KAlTe2 (Pna2_1, orthorhombic) by HSEsol -> calculated E_gap 3.2 eV
Mn3W2Cl12 (Cm, monoclinic) by r2SCAN+U+rVV10 -> calculated E_gap 3.6 eV